| Compound | Space group | System | Theory | Result |
|---|---|---|---|---|
| Ti4GaGeN2 | P-6m2 | (11-20) face, 4.5 Å film | vdW-DF3-opt1 | electronic density of states near the Fermi level (within about 0.2 eV) 0.804 states/eV per atom |
| Cr2C | R-3m | - | r2SCAN | electronic density of states near the Fermi level (within about 0.2 eV) 0.797 states/eV per atom; Fermi-surface average of vF 3.237 10⁵ m/s |
| W2Mo9 | C2/m | (001) face, 10.9 Å film | SOGGA | electronic density of states near the Fermi level (within about 0.2 eV) 0.707 states/eV per atom |
| VCr | Fd-3m | - | r2SCAN+rVV10 | electronic density of states near the Fermi level (within about 0.2 eV) 0.941 states/eV per atom; Fermi-surface average of vF 4.500 10⁵ m/s |
| FeNi5 | P4/mmm | (110) face, 3.5 Å film | r2SCAN+rVV10 | electronic density of states near the Fermi level (within about 0.2 eV) 1.088 states/eV per atom; degree of spin polarisation around EF -66.32 %; largest atomic spin magnetic moment 3.331 μB |
| La2Ni2GeSi | P-6m2 | (11-20) face, 8.1 Å film | r2SCAN | electronic density of states near the Fermi level (within about 0.2 eV) 1.073 states/eV per atom |